Computed values

1. PdPtNi3 (Pm): MS1 (remark: doubtful: it includes the strain energy of another functional's geometry) energy of mixing ΔE_mix (reference states: Pt₂Ni₃ and Pd₂Ni₃, both in space group Pm) 3.026 meV atom⁻¹
2. PdPt3Ni6 (Pm): DFT-HSE06 (remark: doubtful: it includes the strain energy of another functional's geometry) energy of mixing ΔE_mix (reference states: Pt₂Ni₃ and Pd₂Ni₃, both in space group Pm) -7.423 meV atom⁻¹